Calculated properties

Crystal  Symmetry  System  Theory  Result
tetragonal Be1 H2  #122  -  r²SCAN, from the elastic constants  longitudinal elastic wave velocity of the polycrystalline aggregate 8.52 km/s; S-wave velocity VS of the polycrystalline aggregate 5.64 km/s; elastic Debye temperature 914 K
hexagonal Mo1 S2  #194  carriers: holes  a thermal average over PBEsol's bands (fitted to HSE06's)  hole transport effective mass m*σ from HSE06 bands 0.649 m_e
cubic Bi2 Mg7 Si2  #227  -  r²SCAN  volume per atom 25.4 Å³/atom
monoclinic Lu1 Nb1 O3  #4  -  HSE  computed VBM–CBM gap 2.19 eV